Simulation summary

Crystal  Case  Method  Remark  Result
Si3N4(0001) (β phase, NH2: 6.0 nm⁻², NH: 6.0 nm⁻²)  C atom (in C6H14O3V; bonded to H, O and 2 C; one of 2 alike) of the adsorbed product of the step N-H* + VO(OiPr)3 → N-VO(OiPr)2* + iPrOH, θ = 0.67 nm⁻²  r2SCAN+rVV10  the product may have lower forms  C–H bond length 1.10 Å; C–O bond length 1.43 Å; length of the C–C bond 1.52 Å; height h above the top non-H atom of the adsorbate-free slab 2.6 Å
α-cristobalite SiO2(101) with 2.4 OSiMe3 and 2.4 OH per nm²  C atom (in a molecule with no bond to the surface; bonded to 2 H and 2 C; one of 2 alike) of intact adsorbed BuNH2, coverage 0.61 per nm²  r2SCAN+rVV10  one of several forms of this termination  C–H bond length 1.10 Å; length of the C–C bond 1.52 Å; height h above the top non-H atom of the adsorbate-free slab 0.0 Å
fluorinated monoclinic HfO2(-111) surface (18.3 F/nm²)  C atom (bonded to 3 H and C) of intact adsorbed AlMe2(OiPr), θ = 0.76 nm⁻²  r2SCAN+rVV10  the surface is metastable, as it has a lower form; a bond of the surface opens  C–H bond length 1.09 Å; length of the C–C bond 1.51 Å; height h above the top non-H atom of the adsorbate-free slab 3.9 Å